{"formula": "Ge3Si3N8", "sg": "P31c", "case": "+3% biaxial strain in the (0001) plane", "xc": "GLLB-SC", "effective mass of electrons [m₀]": 0.35}
{"formula": "orthorhombic Ge2SSe", "sg": "Pmn21, #31", "case": "biaxially strained by -1.6% in the (010) plane", "xc": "LDA", "effective mass of electrons [m₀]": 0.28}
{"formula": "In3GaO6", "sg": "R3", "case": "-2.4% biaxial strain in the (11-20) plane", "xc": "PBEsol", "effective mass of electrons [m₀]": 0.17}
{"formula": "tetragonal BaPbZr2O6", "sg": "I-42m, #121", "xc": "PBE", "remark": "doubtful", "effective mass of electrons [m₀]": 0.46}
{"formula": "rhombohedral Li2TaNbO6", "sg": "R-3, #148", "case": "biaxially strained by -1% in the (0001) plane", "xc": "PBE", "effective mass of electrons [m₀]": 0.64}
{"formula": "molybdenum(IV) selenide", "case": "2D form, uniaxial strain of +1.2% in the sheet plane, transverse to the shortest primitive vector", "xc": "PBE", "effective mass of electrons [m₀]": 0.52}
{"formula": "rhombohedral Sr4GeSeTe4", "sg": "R3m, #160", "xc": "rSCAN", "effective mass of electrons [m₀]": 0.29}
{"formula": "monoclinic CaGa4O7", "sg": "C2/c, #15", "case": "biaxially strained by +1% in the (001) plane", "xc": "PBE+D3", "effective mass of electrons [m₀]": 0.35}